Relaxed structures from a DFT study of a Si dangling bond (backed by three C) near the interface of nitrided SiO2 on the polar faces of 4H-SiC

They can include metastable forms and reference structures, such as a clean host or a free molecule. Learned potentials proposed many of the starting structures, and made any amorphous part.

A reaction's end (C83H4N13O62SSi122, net moment 1 μB), relaxed in r2SCAN:
285
Lattice="11.0972 0 0 -0.4268 11.089 0 -0.4669 -0.38 26.8402" pbc="T T T"
C 7.987 0.709 0.544
C 2.03 2.061 0.709
C 6.344 6.519 0.747
C 3.29 7.292 0.687
C 0.213 7.95 0.675
C 10.135 2.942 0.792
N 5.007 1.381 0.918
C 1.22 5.061 0.859
N 8.376 8.79 0.878
N 5.408 9.57 0.859
N 2.452 10.253 0.934
N 10.546 10.974 0.89
N 7.097 3.611 0.963
N 4.196 4.288 0.965
N 9.254 5.827 0.996
Si 7.105 10.012 1.247
Si 9.732 1.139 1.304
Si 6.682 1.907 1.348
Si 5.03 7.857 1.273
Si 1.997 8.554 1.324
Si 10.048 9.292 1.286
Si 1.579 0.327 1.355
Si 3.76 2.592 1.357
Si 0.769 3.335 1.421
Si 8.78 4.139 1.423
Si 5.844 4.78 1.428
Si 2.948 5.518 1.421
Si 8.052 7.079 1.395
Si 4.141 10.762 1.355
Si -0.155 6.253 1.457
C 1.579 0.382 3.243
C 9.685 1.137 3.207
C 6.71 1.861 3.237
C 4.995 7.777 3.19
C 1.993 8.501 3.221
C 10.127 9.242 3.2
C 7.13 10.033 3.177
C 4.143 10.737 3.242
C 3.713 2.596 3.252
C 0.747 3.337 3.286
C 8.832 4.092 3.29
C 5.857 4.832 3.294
C 2.884 5.568 3.287
C -0.118 6.292 3.308
C 7.981 7.061 3.269
Si 8.838 10.491 3.837
Si 6.277 0.144 3.871
Si 3.288 0.874 3.884
Si 0.301 1.608 3.878
Si 8.407 2.357 3.882
Si 5.426 3.094 3.892
Si 2.454 3.833 3.906
Si 10.548 4.565 3.914
Si 7.558 5.332 3.912
Si 4.584 6.067 3.897
Si 1.592 6.791 3.899
Si 9.691 7.543 3.896
Si 6.7 8.302 3.851
Si 3.711 9.01 3.856
Si 0.722 9.742 3.865
C 8.835 10.485 5.745
C 6.274 0.143 5.772
C 3.289 0.878 5.779
C 0.299 1.612 5.77
C 8.411 2.355 5.774
C 5.43 3.098 5.78
C 2.447 3.839 5.789
C 10.548 4.574 5.792
C 7.556 5.329 5.793
C 4.579 6.069 5.784
C 1.587 6.796 5.789
C 9.687 7.542 5.782
C 6.694 8.287 5.76
C 3.71 9.009 5.764
C 0.726 9.741 5.764
Si 1.58 0.375 6.39
Si 9.688 1.115 6.384
Si 6.705 1.865 6.406
Si 3.726 2.605 6.403
Si 0.734 3.34 6.399
Si 8.832 4.088 6.396
Si 5.85 4.829 6.411
Si 2.875 5.569 6.406
Si -0.129 6.309 6.399
Si 7.977 7.055 6.407
Si 4.993 7.79 6.407
Si 2.006 8.518 6.412
Si 10.116 9.263 6.4
Si 7.127 10.004 6.396
Si 4.14 10.734 6.403
C 1.581 0.372 8.271
C 9.687 1.111 8.264
C 6.703 1.869 8.297
C 3.729 2.61 8.282
C 0.733 3.344 8.281
C 8.824 4.094 8.268
C 5.844 4.828 8.3
C 2.875 5.569 8.285
C -0.135 6.316 8.275
C 7.978 7.051 8.3
C 4.989 7.785 8.3
C 2.002 8.519 8.311
C 10.115 9.267 8.295
C 7.123 10.002 8.291
C 4.136 10.734 8.301
Si -0.121 -0.099 8.927
Si 7.983 0.637 8.925
Si 4.994 1.374 8.931
Si 2.03 2.086 8.88
Si 10.09 2.845 8.858
Si 7.128 3.601 8.926
Si 4.141 4.335 8.939
Si 1.16 5.103 8.882
Si 9.266 5.81 8.919
Si 6.268 6.554 8.934
Si 3.284 7.287 8.947
Si 0.287 8.029 8.941
Si 8.408 8.78 8.929
Si 5.417 9.503 8.938
Si 2.426 10.243 8.945
C 2.039 2.077 10.743
C 10.081 2.844 10.709
C 1.159 5.116 10.745
C -0.116 -0.089 10.835
C 7.984 0.644 10.823
C 4.989 1.377 10.827
C 7.133 3.608 10.822
C 4.141 4.338 10.85
C 9.27 5.806 10.816
C 6.269 6.554 10.829
C 8.408 8.788 10.823
C 5.408 9.494 10.84
C 3.272 7.28 10.854
C 0.271 8.027 10.851
C 2.418 10.239 10.858
Si 0.726 3.344 11.148
Si 9.703 1.154 11.432
Si 6.697 1.885 11.436
Si 8.861 4.074 11.43
Si 7.987 7.054 11.421
Si 7.114 10.008 11.448
Si 1.583 0.403 11.497
Si 3.699 2.61 11.457
Si 5.859 4.833 11.472
Si 2.838 5.551 11.483
Si -0.129 6.286 11.482
Si 4.979 7.761 11.487
Si 1.975 8.505 11.479
Si 10.108 9.288 11.472
Si 4.135 10.738 11.457
C 0.727 3.339 12.873
C 9.718 1.184 13.335
C 6.68 1.901 13.306
C 8.001 7.058 13.278
C 7.103 10.026 13.335
C 4.129 10.729 13.348
C 3.681 2.623 13.367
C 8.895 4.063 13.351
C 5.896 4.846 13.391
C 2.815 5.516 13.422
C -0.137 6.265 13.444
C 4.95 7.734 13.409
C 1.949 8.498 13.364
C 10.095 9.321 13.387
C 1.582 0.427 13.492
Si 6.247 0.178 13.944
Si 0.352 1.851 13.898
Si 8.402 2.375 13.928
Si 2.206 3.748 13.887
Si -0.381 4.394 13.899
Si 7.655 5.343 13.92
Si 6.691 8.272 13.944
Si 3.665 9.002 13.918
Si 8.793 10.57 13.944
Si 3.324 0.901 14.006
Si 5.414 3.143 13.986
Si 9.66 7.589 13.957
Si 4.54 5.973 14.053
Si 1.559 6.747 14.078
Si 0.698 9.756 14.067
C 0.73 3.311 15.194
O 7.948 5.445 15.539
O 3.412 9 15.537
O 3.625 0.987 15.634
O 8.395 2.222 15.578
O 8.539 10.766 15.584
N 6.294 0.477 15.681
N 5.355 3.128 15.75
O 4.509 5.68 15.696
N 9.464 7.779 15.681
N 0.69 9.446 15.823
N 1.622 6.819 15.862
Si 7.912 0.791 16.201
S 6.096 8.495 16.169
Si 5.041 1.497 16.292
H 0.715 3.285 16.283
Si 2.088 8.467 16.3
Si 8.979 6.305 16.44
H 7.296 8.901 16.604
Si 4.989 4.51 16.734
O 10.365 5.448 16.691
Si 10.444 8.777 16.704
H 5.428 9.359 17.077
Si 0.611 6.265 17.174
O 6.113 5.166 17.713
O 0.023 7.693 17.723
O 7.887 0.829 17.788
O 3.903 3.94 17.844
O 8.249 6.717 17.797
O 2.579 8.474 17.821
O 9.707 9.669 17.846
O 4.901 1.529 17.913
O 1.169 5.663 18.596
Si 6.903 6.278 18.57
O 0.328 0.602 18.787
Si 4.001 2.6 18.768
O 6.014 7.591 18.878
O 2.522 1.998 19.002
Si 10.025 10.461 19.22
Si 7.638 0.38 19.314
Si 2.48 8.859 19.374
O 6.087 10.291 19.419
O 2.12 10.433 19.446
Si 1.734 0.738 19.588
O 9.049 -0.185 19.82
Si 5.554 8.797 19.847
O 7.476 5.663 19.939
Si 0.701 6.367 20.024
O 3.956 8.748 20.004
O 10.163 6.19 20.131
O 1.438 7.833 20.089
O 7.423 1.743 20.154
O 4.653 2.812 20.224
O -0.368 9.791 20.558
Si 8.841 5.483 20.784
O 8.991 3.863 20.96
O 1.364 0.878 21.174
O 6.162 8.41 21.282
Si 7.941 2.692 21.377
O 1.225 5.642 21.381
Si 5.147 2.611 21.748
Si 0.203 10.659 21.832
O 6.569 3.374 21.93
O 5.452 1.064 22.161
O 8.569 6.182 22.208
O 7.599 10.387 22.171
O 8.657 1.796 22.522
Si 6.602 9.199 22.6
O 10.522 -0.014 22.802
O 3.997 3.111 22.753
O 1.285 9.909 22.781
Si 8.969 0.29 23.02
Si 1.309 5.777 22.986
O 2.354 6.924 23.434
O 5.335 9.836 23.361
O 1.844 4.37 23.544
Si 7.737 6.607 23.506
O 7.355 8.166 23.543
Si 5.283 0.269 23.564
O 6.402 5.702 23.654
O -0.089 6.121 23.713
O 3.716 0.247 23.867
Si 3.194 3.656 24.036
Si 2.045 10.361 24.148
O 8.592 -0.008 24.583
O 4.597 7.314 24.679
O 6.128 0.934 24.797
O 4.208 4.676 24.777
Si 5.303 5.859 24.82
O 8.646 6.484 24.814
Si 3.001 7.526 24.779
O 2.59 9.063 24.916
O 1.509 0.123 25.12
O 2.653 2.53 25.064
Si 10.148 6.038 25.085
O -0.05 2.139 25.198
O 8.285 2.371 25.339
Si 7.595 0.882 25.519
O 10.024 4.457 25.456
Si 1.429 1.645 25.674
Si 9.75 2.905 25.815
O 2.533 6.706 26.109
O -0.278 7.146 26.103
O 6.137 5.866 26.198
H 0.802 4.684 26.61

A reaction's end (C83H4N13O62SSi122, net moment 1 μB), relaxed in r2SCAN under constraints:
285
Lattice="11.0972 0 0 -0.4268 11.089 0 -0.4669 -0.38 26.8402" pbc="T T T"
C 7.985 0.706 0.541
C 2.027 2.06 0.709
C 6.341 6.518 0.749
C 3.287 7.292 0.689
C 0.209 7.95 0.678
C 10.131 2.941 0.791
N 5.004 1.38 0.918
C 1.216 5.06 0.86
N 8.373 8.789 0.88
N 5.404 9.569 0.86
N 2.448 10.252 0.935
N 10.542 10.973 0.891
N 7.094 3.61 0.964
N 4.192 4.287 0.967
N 9.25 5.826 0.999
Si 7.102 10.011 1.248
Si 9.728 1.137 1.303
Si 6.679 1.905 1.346
Si 5.027 7.856 1.274
Si 1.993 8.553 1.326
Si 10.045 9.291 1.287
Si 1.575 0.326 1.355
Si 3.757 2.591 1.357
Si 0.764 3.334 1.42
Si 8.777 4.138 1.423
Si 5.841 4.779 1.429
Si 2.944 5.518 1.421
Si 8.049 7.078 1.397
Si 4.137 10.761 1.355
Si -0.159 6.252 1.459
C 1.575 0.381 3.244
C 9.681 1.136 3.207
C 6.707 1.86 3.237
C 4.991 7.776 3.191
C 1.99 8.5 3.223
C 10.123 9.241 3.202
C 7.126 10.032 3.178
C 4.139 10.736 3.243
C 3.71 2.594 3.253
C 0.744 3.336 3.286
C 8.829 4.091 3.291
C 5.854 4.831 3.295
C 2.88 5.567 3.288
C -0.122 6.29 3.31
C 7.978 7.06 3.272
Si 8.835 10.49 3.838
Si 6.274 0.143 3.871
Si 3.284 0.873 3.885
Si 0.297 1.608 3.878
Si 8.404 2.356 3.882
Si 5.423 3.093 3.892
Si 2.451 3.832 3.906
Si 10.544 4.564 3.915
Si 7.554 5.331 3.914
Si 4.581 6.066 3.898
Si 1.588 6.79 3.901
Si 9.688 7.542 3.898
Si 6.697 8.301 3.852
Si 3.708 9.009 3.856
Si 0.719 9.742 3.866
C 8.831 10.484 5.746
C 6.271 0.142 5.773
C 3.285 0.877 5.779
C 0.296 1.611 5.77
C 8.408 2.355 5.776
C 5.427 3.097 5.781
C 2.443 3.838 5.789
C 10.544 4.573 5.794
C 7.553 5.328 5.795
C 4.576 6.067 5.785
C 1.583 6.794 5.791
C 9.684 7.541 5.785
C 6.69 8.286 5.762
C 3.706 9.008 5.765
C 0.722 9.74 5.765
Si 1.576 0.374 6.39
Si 9.685 1.114 6.385
Si 6.702 1.864 6.407
Si 3.723 2.604 6.403
Si 0.731 3.339 6.4
Si 8.829 4.088 6.398
Si 5.847 4.828 6.412
Si 2.871 5.567 6.406
Si -0.133 6.308 6.402
Si 7.974 7.054 6.409
Si 4.99 7.788 6.408
Si 2.002 8.517 6.412
Si 10.112 9.262 6.402
Si 7.124 10.003 6.396
Si 4.136 10.733 6.403
C 1.577 0.371 8.272
C 9.684 1.11 8.265
C 6.7 1.869 8.297
C 3.726 2.609 8.283
C 0.73 3.342 8.281
C 8.821 4.095 8.272
C 5.841 4.827 8.302
C 2.871 5.567 8.286
C -0.14 6.314 8.28
C 7.974 7.051 8.303
C 4.986 7.783 8.302
C 1.998 8.518 8.311
C 10.111 9.266 8.297
C 7.121 10 8.293
C 4.133 10.733 8.301
Si -0.123 -0.1 8.928
Si 7.98 0.636 8.924
Si 4.991 1.373 8.931
Si 2.028 2.085 8.881
Si 10.087 2.844 8.859
Si 7.124 3.599 8.927
Si 4.138 4.333 8.94
Si 1.156 5.101 8.883
Si 9.26 5.812 8.926
Si 6.265 6.553 8.936
Si 3.279 7.285 8.945
Si 0.283 8.028 8.942
Si 8.405 8.778 8.932
Si 5.413 9.502 8.937
Si 2.423 10.242 8.946
C 2.037 2.075 10.744
C 10.079 2.843 10.708
C 1.155 5.113 10.745
C -0.118 -0.091 10.837
C 7.981 0.643 10.822
C 4.985 1.375 10.828
C 7.13 3.607 10.822
C 9.261 5.81 10.831
C 6.266 6.553 10.834
C 8.405 8.786 10.829
C 5.405 9.492 10.839
C 4.138 4.336 10.851
C 3.265 7.278 10.851
C 0.267 8.025 10.852
C 2.416 10.237 10.859
Si 0.724 3.341 11.148
Si 9.701 1.153 11.431
Si 6.693 1.883 11.436
Si 8.857 4.071 11.431
Si 7.979 7.056 11.438
Si 7.112 10.011 11.444
Si 1.582 0.401 11.499
Si 3.696 2.607 11.459
Si 5.857 4.83 11.476
Si 2.834 5.548 11.483
Si -0.131 6.284 11.485
Si 4.97 7.758 11.478
Si 1.971 8.503 11.479
Si 10.107 9.286 11.475
Si 4.132 10.736 11.457
C 0.726 3.335 12.872
C 9.717 1.182 13.332
C 6.678 1.898 13.306
C 8.894 4.059 13.347
C 7.981 7.071 13.314
C 7.104 10.024 13.332
C 4.129 10.725 13.35
C 3.68 2.619 13.37
C 5.896 4.842 13.395
C 2.811 5.511 13.42
C -0.139 6.261 13.443
C 4.943 7.728 13.395
C 1.948 8.495 13.362
C 10.097 9.317 13.391
C 1.583 0.423 13.495
Si 6.247 0.176 13.946
Si 0.351 1.846 13.898
Si 8.4 2.372 13.927
Si 2.204 3.743 13.888
Si -0.382 4.389 13.898
Si 7.656 5.335 13.933
Si 6.665 8.286 13.943
Si 3.662 8.998 13.916
Si 8.796 10.569 13.941
Si 3.326 0.898 14.012
Si 5.413 3.139 13.991
Si 9.665 7.586 13.966
Si 4.535 5.967 14.051
Si 1.558 6.743 14.081
Si 0.701 9.752 14.074
C 0.728 3.304 15.193
O 7.991 5.408 15.543
O 3.425 8.98 15.532
O 3.632 0.984 15.638
O 8.396 2.214 15.573
O 8.548 10.763 15.582
N 6.301 0.463 15.68
O 4.507 5.674 15.693
N 9.506 7.752 15.686
N 5.362 3.123 15.752
N 0.704 9.438 15.827
N 1.634 6.812 15.862
S 6.305 8.303 16.031
Si 7.916 0.783 16.201
Si 5.05 1.487 16.299
H 0.712 3.278 16.282
Si 2.104 8.458 16.301
Si 9.014 6.276 16.444
H 7.462 8.866 16.402
Si 4.998 4.51 16.735
O 10.401 5.424 16.694
Si -0.632 8.762 16.713
Si 0.633 6.255 17.184
H 4.734 9.868 17.417
O 6.122 5.176 17.709
O 0.037 7.679 17.735
O 7.898 0.841 17.785
O 3.911 3.946 17.845
O 8.304 6.67 17.813
O 2.571 8.454 17.826
O 9.712 9.654 17.844
O 4.92 1.541 17.919
O 1.186 5.658 18.61
Si 6.923 6.292 18.555
O 0.365 0.576 18.763
Si 4.013 2.608 18.771
O 6.06 7.638 18.803
O 2.54 1.992 19.002
Si 10.042 10.457 19.21
Si 7.659 0.399 19.315
Si 2.505 8.848 19.378
O 6.113 10.315 19.441
O 2.156 10.425 19.46
Si 1.759 0.725 19.582
O 9.08 -0.15 19.813
Si 5.582 8.808 19.809
O 7.462 5.701 19.951
Si 0.709 6.37 20.032
O 3.986 8.725 19.993
O 10.169 6.203 20.136
O 1.46 7.83 20.102
O 7.434 1.763 20.15
O 4.66 2.833 20.227
O -0.359 9.783 20.55
Si 8.838 5.504 20.782
O 8.987 3.883 20.954
O 1.371 0.871 21.164
O 6.203 8.4 21.239
Si 7.947 2.708 21.378
O 1.223 5.639 21.389
Si 5.151 2.624 21.75
Si 0.207 10.655 21.824
O 6.574 3.382 21.938
O 5.451 1.074 22.153
O 8.576 6.191 22.214
O 7.601 10.398 22.159
O 8.665 1.807 22.519
Si 6.607 9.198 22.564
O 10.525 -0.01 22.788
O 3.999 3.119 22.756
O 1.284 9.907 22.78
Si 8.973 0.296 23.01
Si 1.308 5.777 22.993
O 5.322 9.827 23.304
O 2.354 6.924 23.438
Si 5.283 0.259 23.543
Si 7.736 6.62 23.505
O 7.348 8.177 23.529
O 1.843 4.372 23.555
O 6.402 5.712 23.657
O -0.09 6.122 23.72
O 3.718 0.244 23.859
Si 3.197 3.659 24.041
Si 2.045 10.362 24.144
O 8.604 -0.007 24.575
O 4.596 7.319 24.689
O 6.133 0.905 24.783
O 4.21 4.679 24.782
Si 5.304 5.864 24.822
O 8.644 6.503 24.816
Si 2.999 7.528 24.782
O 2.588 9.066 24.918
O 1.51 0.127 25.115
O 2.657 2.53 25.068
Si 10.141 6.042 25.087
O -0.05 2.147 25.199
O 8.28 2.366 25.339
Si 7.598 0.871 25.511
O 10.007 4.46 25.456
Si 1.429 1.648 25.673
Si 9.744 2.905 25.813
O 2.529 6.708 26.111
O -0.28 7.144 26.108
O 6.139 5.868 26.2
H 0.796 4.684 26.61

A reaction's end (C83H4N13O62SSi122, net moment 1 μB), relaxed in r2SCAN:
285
Lattice="11.0972 0 0 -0.4268 11.089 0 -0.4669 -0.38 26.8402" pbc="T T T"
C 7.985 0.707 0.549
C 2.027 2.062 0.713
C 3.289 7.292 0.694
C 0.212 7.951 0.685
C 10.132 2.942 0.796
C 6.342 6.519 0.755
N 5.005 1.382 0.921
C 1.217 5.062 0.865
N 8.374 8.79 0.884
N 5.405 9.571 0.864
N 2.449 10.254 0.939
N 10.543 10.975 0.895
N 7.095 3.612 0.967
N 4.193 4.289 0.97
N 9.252 5.828 1.002
Si 9.729 1.139 1.311
Si 5.028 7.858 1.281
Si 1.995 8.555 1.331
Si 10.046 9.292 1.293
Si 7.103 10.011 1.255
Si 1.576 0.328 1.361
Si 6.679 1.908 1.352
Si 3.758 2.593 1.362
Si 0.765 3.336 1.426
Si 8.777 4.14 1.429
Si 5.842 4.781 1.435
Si 2.945 5.519 1.427
Si 8.05 7.08 1.402
Si 4.138 10.763 1.36
Si -0.157 6.254 1.466
C 1.575 0.384 3.248
C 9.682 1.139 3.212
C 6.708 1.863 3.241
C 4.992 7.779 3.196
C 1.991 8.502 3.227
C 10.124 9.244 3.206
C 7.127 10.034 3.183
C 4.14 10.739 3.246
C 3.71 2.598 3.256
C 0.744 3.339 3.291
C 8.83 4.093 3.295
C 5.854 4.834 3.299
C 2.881 5.569 3.293
C -0.121 6.293 3.315
C 7.979 7.062 3.276
Si 8.835 10.492 3.844
Si 6.274 0.146 3.876
Si 3.284 0.876 3.888
Si 0.298 1.61 3.884
Si 8.405 2.359 3.888
Si 5.423 3.095 3.896
Si 2.451 3.835 3.912
Si 10.545 4.567 3.921
Si 7.555 5.334 3.919
Si 4.581 6.069 3.903
Si 1.589 6.793 3.907
Si 9.688 7.544 3.903
Si 6.698 8.303 3.858
Si 3.708 9.012 3.861
Si 0.72 9.744 3.871
C 8.832 10.488 5.75
C 6.271 0.145 5.776
C 3.284 0.882 5.781
C 0.296 1.615 5.775
C 8.408 2.359 5.78
C 5.427 3.1 5.783
C 2.443 3.842 5.795
C 10.544 4.577 5.8
C 7.553 5.332 5.798
C 4.576 6.071 5.789
C 1.583 6.798 5.796
C 9.684 7.544 5.789
C 6.691 8.29 5.766
C 3.707 9.011 5.768
C 0.723 9.744 5.768
Si 1.576 0.378 6.394
Si 9.685 1.118 6.39
Si 6.701 1.867 6.411
Si 3.722 2.608 6.407
Si 0.731 3.343 6.406
Si 8.828 4.092 6.404
Si 5.847 4.83 6.415
Si 2.872 5.572 6.413
Si -0.133 6.312 6.409
Si 7.974 7.057 6.415
Si 4.99 7.792 6.414
Si 2.004 8.521 6.418
Si 10.114 9.266 6.405
Si 7.124 10.006 6.401
Si 4.135 10.739 6.404
C 1.576 0.376 8.276
C 9.684 1.115 8.27
C 6.699 1.873 8.3
C 3.725 2.614 8.286
C 0.729 3.348 8.288
C 8.821 4.1 8.277
C 5.84 4.829 8.301
C 2.872 5.573 8.293
C -0.14 6.319 8.286
C 7.974 7.054 8.307
C 4.987 7.788 8.305
C 2 8.522 8.317
C 10.114 9.271 8.298
C 7.121 10.005 8.295
C 4.129 10.74 8.297
Si -0.125 -0.096 8.931
Si 7.979 0.64 8.93
Si 4.99 1.377 8.932
Si 2.026 2.09 8.885
Si 10.086 2.849 8.866
Si 7.124 3.603 8.932
Si 4.138 4.338 8.944
Si 1.157 5.108 8.89
Si 9.26 5.817 8.936
Si 6.265 6.553 8.938
Si 0.285 8.033 8.948
Si 8.407 8.782 8.935
Si 5.409 9.51 8.935
Si 2.423 10.247 8.947
Si 3.283 7.291 8.958
C 2.035 2.08 10.748
C 10.078 2.85 10.717
C -0.12 -0.086 10.841
C 7.979 0.643 10.822
C 4.983 1.383 10.83
C 7.13 3.609 10.829
C 1.158 5.121 10.754
C 9.258 5.819 10.838
C 6.264 6.539 10.827
C 8.416 8.794 10.824
C 5.391 9.514 10.826
C 4.138 4.34 10.856
C 3.282 7.288 10.863
C 0.271 8.03 10.86
C 2.412 10.243 10.863
Si 0.723 3.349 11.151
Si 9.694 1.155 11.431
Si 6.695 1.883 11.434
Si 8.856 4.083 11.436
Si 7.954 7.082 11.449
Si 7.1 9.988 11.448
Si 4.129 10.743 11.45
Si 1.578 0.406 11.498
Si 3.695 2.614 11.459
Si 5.856 4.833 11.475
Si 2.842 5.56 11.486
Si -0.134 6.291 11.487
Si 5.021 7.78 11.499
Si 1.979 8.505 11.48
Si 10.107 9.29 11.475
C 0.724 3.341 12.877
C 9.719 1.19 13.337
C 6.674 1.91 13.309
C 8.007 7.049 13.327
C 7.11 10.08 13.334
C 4.127 10.728 13.349
C 3.677 2.622 13.374
C 8.893 4.064 13.365
C 5.893 4.847 13.402
C 2.813 5.509 13.434
C 4.907 7.723 13.435
C 1.942 8.5 13.374
C 10.091 9.319 13.399
C 1.579 0.427 13.498
C -0.135 6.266 13.454
Si 6.666 8.301 13.646
Si 6.247 0.195 13.935
Si 0.349 1.852 13.9
Si 8.398 2.373 13.929
Si 2.202 3.745 13.89
Si -0.381 4.395 13.904
Si 7.655 5.334 13.942
Si 3.646 9.005 13.912
Si 8.799 10.582 13.948
Si 3.321 0.9 14.008
Si 5.41 3.142 13.987
Si 9.666 7.586 13.979
Si 4.53 5.968 14.06
Si 1.561 6.745 14.082
Si 0.693 9.758 14.073
C 0.729 3.308 15.199
O 3.628 0.975 15.638
O 8.377 2.211 15.577
O 7.934 5.449 15.571
O 3.442 9.005 15.553
O 8.563 10.762 15.593
N 6.295 0.422 15.693
O 4.565 5.693 15.721
N 9.477 7.761 15.704
N 5.363 3.109 15.756
N 0.701 9.438 15.831
N 1.641 6.814 15.87
S 6.524 8.527 16.107
H 5.221 8.898 16.136
Si 7.921 0.773 16.201
H 6.162 7.236 16.229
Si 5.045 1.473 16.297
H 0.714 3.28 16.288
Si 2.098 8.464 16.306
Si 9.003 6.283 16.461
Si 5.006 4.485 16.747
O 10.386 5.43 16.707
Si 10.454 8.771 16.719
Si 0.631 6.257 17.184
O 6.126 5.153 17.733
O 0.041 7.683 17.734
O 7.899 0.845 17.786
O 3.913 3.927 17.85
O 8.262 6.68 17.821
O 2.6 8.464 17.825
O 4.902 1.513 17.917
O 9.73 9.663 17.86
O 1.181 5.654 18.61
Si 6.91 6.266 18.601
O 0.313 0.61 18.815
Si 4.001 2.584 18.771
O 5.988 7.583 18.816
O 2.52 1.986 18.999
Si 10.021 10.455 19.235
Si 7.632 0.365 19.299
Si 2.482 8.851 19.378
O 6.071 10.281 19.359
O 2.112 10.423 19.436
Si 1.732 0.731 19.595
O 9.031 -0.216 19.818
Si 5.557 8.79 19.811
O 7.461 5.696 19.991
Si 0.703 6.36 20.034
O 3.962 8.742 20.004
O 10.163 6.177 20.137
O 1.441 7.827 20.093
O 7.411 1.718 20.155
O 4.647 2.802 20.227
O -0.369 9.789 20.573
Si 8.847 5.47 20.801
O 8.978 3.846 20.931
O 1.386 0.866 21.186
O 6.205 8.409 21.228
Si 7.934 2.676 21.37
O 1.222 5.64 21.393
Si 5.143 2.602 21.751
Si 0.209 10.656 21.845
O 6.566 3.364 21.924
O 5.447 1.055 22.158
O 8.597 6.137 22.241
O 7.608 10.384 22.174
O 8.653 1.792 22.521
Si 6.61 9.186 22.568
O 10.528 -0.002 22.806
O 3.995 3.106 22.756
O 1.282 9.897 22.795
Si 8.973 0.288 23.026
Si 1.309 5.775 23
O 5.327 9.812 23.312
O 2.356 6.921 23.441
Si 7.744 6.592 23.517
O 7.352 8.147 23.511
Si 5.285 0.244 23.553
O 1.845 4.366 23.552
O 6.409 5.687 23.667
O -0.087 6.12 23.729
O 3.721 0.231 23.869
Si 3.195 3.65 24.042
Si 2.046 10.353 24.16
O 8.604 -0.016 24.589
O 4.6 7.307 24.677
O 6.137 0.897 24.787
O 4.211 4.668 24.781
Si 5.305 5.851 24.827
O 8.648 6.502 24.831
Si 3.005 7.52 24.787
O 2.593 9.057 24.929
O 1.511 0.121 25.125
O 2.654 2.522 25.067
Si 10.147 6.039 25.099
O -0.051 2.14 25.202
O 8.282 2.361 25.341
Si 7.599 0.868 25.523
O 10.01 4.455 25.457
Si 1.427 1.643 25.681
Si 9.745 2.902 25.82
O 2.54 6.699 26.115
O -0.273 7.144 26.114
O 6.136 5.866 26.205
H 0.798 4.685 26.615
